DFT-PBE predicts that TaWMo2 (P2/m) has a transverse elastic wave velocity in the polycrystal of 2.825 km/s and a Debye temperature (elastic) of 370.0 K.
DFT-PBE predicts that Mo1 Nb1 (Cmmm, #65) has a transverse elastic wave velocity in the polycrystal of 2.813 km/s and a Debye temperature (elastic) of 367.4 K. In experiments on Nb0.5Mo0.5 (alloy, bcc, Im-3m), the Debye temperature is 380 K (calorimetric).
r2SCAN+D3(BJ) predicts that dhcp aluminum has a transverse elastic wave velocity in the polycrystal of 3.867 km/s and a Debye temperature (elastic) of 514.7 K. In the lab, Al (Fm-3m) shows a Debye temperature of 428 K (referred to 0 K). In the lab, Al (phase not stated) shows a transverse speed of sound of 3.13 km/s (isotropic average).
DFT-PBE gives Zn2SeTe (P-4m2) a transverse elastic wave velocity in the polycrystal of 2.154 km/s and a Debye temperature (elastic) of 240.5 K.